Computed values

compound	space group	case	method	remark	result
InAlSb2	No. 156	+1% biaxial strain parallel to (0001)	DFT (PBEsol)	-	lowest optical phonon at the zone centre (negative if imaginary) 35.70 cm⁻¹
Zr2CN	P4/mmm	+2.25% uniaxial strain along [100]	DFT (PBEsol)	-	lowest optical phonon at the zone centre (negative if imaginary) 210.6 cm⁻¹
ZrTiS2Se2	P3m1	-3% biaxial strain in the (0001) plane	MACE-MPA-0+D3(BJ) (machine-learned potential)	-	lowest optical phonon at the zone centre (negative if imaginary) 31.84 cm⁻¹
MgCd5Se6	No. 156	-	r2SCAN meta-GGA	-	lowest optical phonon at the zone centre (negative if imaginary) 22.10 cm⁻¹
CdZnCl4	C2/m	-	PET-OMAD-S+D3(BJ) (machine-learned potential)	-	lowest optical phonon at the zone centre (negative if imaginary) 58.27 cm⁻¹
Cu3Al	No. 123	-	DFT (PBEsol)	-	lowest optical phonon at the zone centre (negative if imaginary) 165.1 cm⁻¹
In3PAs2	No. 119	-	DFT-LDA	-	lowest optical phonon at the zone centre (negative if imaginary) 50.32 cm⁻¹
wurtzite SiGe	-	-2.25% [1-100] uniaxial strain, lateral dimensions fixed	PET-MAD-S 1.6 (machine-learned potential)	-	lowest optical phonon at the zone centre (negative if imaginary) 81.68 cm⁻¹
cubic RbPbI3	No. 221	-	DFT (PBEsol)	-	lowest optical phonon at the zone centre (negative if imaginary) -31.99 cm⁻¹
WRu2	No. 164	in the unit cell of WMo2	PET-OMat-S (machine-learned potential)	-	lowest optical phonon at the zone centre (negative if imaginary) -90.58 cm⁻¹
hcp Y	-	+1.5% axial strain in the [11-20] direction	DFT (PBEsol)	-	lowest optical phonon at the zone centre (negative if imaginary) 91.21 cm⁻¹
CuAl3	No. 12	+2.4% axial strain in the [100] direction	EAM (force field)	-	lowest optical phonon at the zone centre (negative if imaginary) 143.0 cm⁻¹
PbTi2ZrS6	P4/mmm	-	PET-OMAD-S (machine-learned potential)	-	lowest optical phonon at the zone centre (negative if imaginary) -221.6 cm⁻¹
GeHf5N8	No. 82	-	PET-OMat-S (machine-learned potential)	-	lowest optical phonon at the zone centre (negative if imaginary) 70.38 cm⁻¹
chalcopyrite LiInS2	-	-	PET-OMat-S+D3(BJ) (machine-learned potential)	-	lowest optical phonon at the zone centre (negative if imaginary) 83.59 cm⁻¹
LiSbTe2	No. 164	-2% axial strain in the [0001] direction	DFT (PBEsol)	-	lowest optical phonon at the zone centre (negative if imaginary) 70.82 cm⁻¹
Cu2AuIn	No. 216	under 12 GPa pressure	DFT (PBEsol)	-	lowest optical phonon at the zone centre (negative if imaginary) 128.3 cm⁻¹
PAsO4	No. 62	-	MACE-MPA-0+D3(BJ) (machine-learned potential)	-	lowest optical phonon at the zone centre (negative if imaginary) -29.09 cm⁻¹
Cd2Zn2S3Se	No. 156	+1.5% biaxial strain parallel to (0001)	DFT (PBEsol)	-	lowest optical phonon at the zone centre (negative if imaginary) 27.67 cm⁻¹
MnZnOS	No. 156	-2.25% axial strain in the [0001] direction	DFT (PBE)	-	lowest optical phonon at the zone centre (negative if imaginary) 74.77 cm⁻¹
NbV3O8	No. 65	-	MACE-MPA-0 (machine-learned potential)	-	lowest optical phonon at the zone centre (negative if imaginary) 55.44 cm⁻¹
Mg3ZnO4	No. 65	-2.4% axial strain in the [010] direction	DFT (PBEsol)	-	lowest optical phonon at the zone centre (negative if imaginary) 149.0 cm⁻¹
MoSiC2	No. 156	-	PET-OMat-S (machine-learned potential)	-	lowest optical phonon at the zone centre (negative if imaginary) 142.8 cm⁻¹
Co2ZrSi2	No. 139	-0.75% axial strain in the [110] direction	SevenNet-0 (machine-learned potential)	-	lowest optical phonon at the zone centre (negative if imaginary) 131.7 cm⁻¹
ε-FeSi	No. 198	-	PET-OMat-S (machine-learned potential)	-	lowest optical phonon at the zone centre (negative if imaginary) 207.8 cm⁻¹
PtO	P42/mmc	-	r2SCAN meta-GGA	-	lowest optical phonon at the zone centre (negative if imaginary) 135.6 cm⁻¹
MoSe2	-	nanosheet, uniaxial ε = +1% along the shortest lattice translation	Stillinger-Weber (force field)	-	lowest optical phonon at the zone centre (negative if imaginary) 166.5 cm⁻¹
AlBO3	No. 167	in the unit cell of GaBO3	DFT (PBEsol)	-	lowest optical phonon at the zone centre (negative if imaginary) 276.1 cm⁻¹; mean electronic relative permittivity 3.279; long-wavelength refractive index (mean over directions) 1.811; birefringence (extraordinary less ordinary index) -0.091
In2GaP2As	No. 164	-	PET-MAD-S 1.6 (machine-learned potential)	-	lowest optical phonon at the zone centre (negative if imaginary) 56.81 cm⁻¹
IrNi	Cmmm	-	DFT (PBEsol)	-	lowest optical phonon at the zone centre (negative if imaginary) -119.8 cm⁻¹
MgGeI4	-	nanosheet, in the unit cell of CdGeI4	PET-OMat-S (machine-learned potential)	-	lowest optical phonon at the zone centre (negative if imaginary) 47.25 cm⁻¹
WS3	P4/nmm	-	r2SCAN meta-GGA	doubtful: it relaxed to a cell whose proportions differ from the given one's by over 8%	lowest optical phonon at the zone centre (negative if imaginary) -114.7 cm⁻¹